Simulation summary

AgSbSeS2 [Cm]
functional: vdW-DF3-opt1
remark: doubtful: it includes the strain energy of another functional's geometry
E_mix (ref. AgSbSe₃ and AgSbS₃, both C2/m): 8.041 meV atom⁻¹